scalar-relativistic r2SCAN predicts that the P–Fe pair (neutral atoms, isolated) (lowest of the calculated electronic states) has an energy of the highest occupied orbital at an internuclear distance of 0.2 Å of -4.55 eV, an energy of the highest occupied orbital at an internuclear distance of 0.25 Å of -3.31 eV, an energy of the highest occupied orbital at an internuclear distance of 0.3 Å of -2.90 eV, an energy of the highest occupied orbital at an internuclear distance of 0.35 Å of -2.54 eV, an energy of the highest occupied orbital at an internuclear distance of 0.4 Å of -4.06 eV and an energy of the highest occupied orbital at an internuclear distance of 0.45 Å of -4.88 eV.
scalar-relativistic r2SCAN gives the Ne–Re pair (neutral atoms, isolated) (lowest of the calculated electronic states) an energy of the highest occupied orbital at an internuclear distance of 3.25 Å of -4.83 eV.